DFT results

Crystal  Symmetry  System  Method  Remark  Calculated energy band gap [eV]  measured
LaFeGe3  I4mm  -1.5% isotropic strain within the (001) plane  HSE06  -  0.00  -
WSnS2Te2  C2  -  PBEsol  -  0.83  -
Mg6GeO8  Fm-3m  under 3 GPa pressure  GW (G0W0 from HSE06)  -  7.68  -
Pd3Al2  I4/mmm  -  r2SCAN+rVV10  -  0.00  -
InAl2P2As  P3m1  +4.5% biaxial strain in the (10-10) plane, other dimensions held  HSE06  -  1.13  -
Au3In  Pmmn  -  WC+SOC  -  0.00  -
RbLiBr2  R-3m  -  GW (G0W0 from r2SCAN)  -  6.75  -
TiGaSi  Cmcm  under 12 GPa pressure  HSE06  -  0.00  -
TaPd2Ni  P4/mmm  -1.2% isotropic strain within the (001) plane  HSE06  -  0.00  -
TiFeNiAl  F-43m  +1.5% biaxial strain in the (001) plane  WC  -  0.00  -
GaP  Cmc2_1  -  HSE06  -  2.19  GaP (zincblende, F-43m): band gap 2.27 eV (300 K)
AlInGa2As3Sb  Amm2  +4.5% biaxial strain in the (001) plane  LDA  doubtful: the gap is so narrow that the bands may be crossed or inverted  0.13  -
MgCdZn4Se2Te4  C222  -  HSE12  -  2.33  -
Au2Ag3In  P-6m2  -  SOGGA  -  0.00  -
MnZnSi  P4/nmm  -  HISS  not the ground state  0.00  -
ScRu2GeP  I4mm  -  LDA  -  0.00  -
Sr2Ca2Zn2BiAs3  Cm  -  HISS  -  1.21  -
NbRu2Pt  P4/mmm  sheared by +1.12% between the [100] and [001] axes  LAK  -  0.00  -
Sc2IrNi3  R-3m  -  HSE06  -  0.00  -
Rb2ZnF6  Fm-3m  -  AM05  doubtful: a missing or small moment may come from starting with too little spin, or none  0.00  -
RbCsTe  P4/nmm  -  evGW0@r2SCAN  -  3.27  -
Sb4Se3  R-3m  -2% [1-100] uniaxial strain  HSE06+D3(BJ)  -  0.00  -
In2Ga2Se3Te  Cm  -1% isotropic strain within the (100) plane  SOGGA11-X  -  2.87  -
B2NP  I-42d  -  GFN1-xTB (tight binding)  -  2.90  -